{"formula": "CsBaSiTe3", "sg": "C2/m", "xc": "derived from HSE06, and from the study of doping limits (r2SCAN, against HSE06's band edges)", "width of the Fermi-level window between the doping limits [eV]": 0.56}